{"formula": "gaseous PMe2(OiPr)⁺", "case": "doublet, cation of: isopropoxydimethylphosphine", "xc": "ωB97X-D3(BJ)", "P-C distance (center to ligand) [Å]": 1.785, "P-O distance [Å]": 1.558, "C-P-C angle [degrees]": 113, "smallest C-P-O angle [degrees]": 107, "largest C-P-O angle [degrees]": 113}